{"formula": "baddeleyite-type HfO2", "case": "Al–vacancy defect pair (Al_Hf–V_O), charge +2, spin 1/2, on the O site with 3 Hf at a mean 2.08 Å, about C1 symmetry, nucleus: Hf with 6 O at 2.02 to 2.18 Å, 2.13 Å from the atom with the most spin", "xc": "PBEsol on HSE06 geometries", "remark": "the isotropic part lacks core polarization", "isotropic component of the ¹⁷⁷Hf hyperfine tensor [MHz]": -18.4, "axial hyperfine constant b of hafnium-177 with A∥ = a + 2b [MHz]": -0.55}
{"formula": "ordered Hf0.5Zr0.5O2", "sg": "Pc, No. 7", "case": "interstitial O (O_i), polar orthorhombic phase, Hf and Zr in alternate (001) planes, charge +1, spin 1/2, about C1 symmetry, nucleus: Hf with 7 O at 2.04 to 2.22 Å, 2.14 Å from the atom with the most spin", "xc": "PBEsol on HSE06 geometries", "remark": "this charge is never the stable one; the isotropic part lacks core polarization", "isotropic component of the ¹⁷⁷Hf hyperfine tensor [MHz]": -1.95, "axial hyperfine constant b of hafnium-177 with A∥ = a + 2b [MHz]": 0.72}